Computed values

Formula, Symmetry, Case, Theory, Remark, Result
GaInZnO₄, #160, Y replacing Ga (Y_{Ga}), r²SCAN, -, yttrium Bader net charge at a total defect charge of 0 2.19 e
bare bixbyite Y2O3(111), -, "top Y atom (originally bonded to 5 O) carrying 3 Cl and 1 PMe3 (the surface has 3 H on its O atoms), 1.94 nm² cell", r2SCAN+rVV10, a state may be metastable, Y Bader charge 2.16 e; total net charge on the ligands (Bader) -2.39 e; outward displacement of the Y atom 0.83 Å; length of the shortest bond between Y and a surface atom 2.15 Å; number of bonds still linking the Y atom to the surface 3